{"compound": "uncovered Ru(0001) compared with hydroxyl-covered monoclinic ZrO2(-111), bridging OH density 4.5 nm⁻²", "system": "initial uptake of tricarbonyl(trimethylenemethane)ruthenium after the inhibitor acetylacetone (enol) (100 Pa; a layer with a one-molecule gap in each cell wherever it stays), p_precursor = 10 Pa", "method": "transition-state theory on rev-vdW-DF2//r2SCAN+rVV10 (no better than guessing on published processes)", "remark": "this method missed its lab check on sticking probabilities; first steps on ideal surfaces, not a film's selectivity; the limits are for a further step that takes 1 s or no time; this approach missed its lab check on selectivity; uptake on Ru(0001) is rough; uptake on ZrO2 may be too low", "lower bound on the base-10 logarithm of the uptake rate on Ru(0001) relative to ZrO2 at 150 °C": 17.8, "lower bound on the base-10 logarithm of the uptake rate on Ru(0001) relative to ZrO2 at 250 °C": 14.3, "lower bound on the base-10 logarithm of the uptake rate on Ru(0001) relative to ZrO2 at 350 °C": 12.0, "upper bound on log10 of the uptake-rate ratio, Ru(0001) to ZrO2, at 150 °C": 22.5, "upper bound on log10 of the uptake-rate ratio, Ru(0001) to ZrO2, at 250 °C": 19.2, "upper bound on log10 of the uptake-rate ratio, Ru(0001) to ZrO2, at 350 °C": 16.1}